{"compound": "Ge", "space_group": "Fd3̄m", "system": "Tl_Ge at the (111) CTB, charge -1, relative to its site in the bulk", "method": "r2SCAN (VASP)", "remark": "not checked against measurements", "relative energy of the site with local hexagonal stacking at a distance of 1.2 Å from the middle of the fault [eV]": -0.034, "site energy at 2.1 Å from the fault center (cubic stacking) [eV]": 0.006, "site energy at 4.5 Å from the fault center (cubic stacking) [eV]": 0.006, "site energy at 5.3 Å from the fault center (cubic stacking) [eV]": 0.004}